Simulation summary

| crystal | symmetry | theory | remark | E$_{form}$ [eV per atom] |
|---|---|---|---|---|
| BaPdO3 | Pm-3m | WC | - | -1.59 |
| BaAuInGe$_2$ | I4mm | MACE-MPA-0 (machine-learned potential) | - | -0.43 |
| Mg$_2$Sb$_2$S$_4$BrCl | Cm | HSE | - | -1.02 |
| PtB | Pnma | r²SCAN | doubtful: it includes the strain energy of another functional's geometry | -0.05 |
| Rh$_4$GaAlSn$_2$ | Pmmm | MACE-MPA-0 (machine-learned potential) | - | -0.56 |
| CrC$_4$ | P4/mnc | RPA@PBEsol | doubtful: it includes the strain energy of another functional's geometry | 0.97 |
| NaLiSnF$_6$ | P312 | GGA-PBEsol | - | -2.71 |
| TiRuCN | I$\bar{4}$m2 | HSE | doubtful: it includes the strain energy of another functional's geometry | -0.33 |